HSE06 gives SrMg6In2 (P4/mmm) a formation energy of -0.2 eV/atom. HSE06 gives monoclinic Al$_{5}$Cu$_{3}$Ir$_{2}$ (No. 12) a formation energy of -0.6 eV/atom. PET-OMat-S (machine-learned potential) predicts that rhombohedral W$_{4}$C$_{3}$ (No. 166) has a formation energy of 0.1 eV/atom. PET-MAD-S 1.6 (machine-learned potential) predicts that monoclinic TiWSiGe$_{3}$ (No. 5) has a formation energy of -0.2 eV/atom.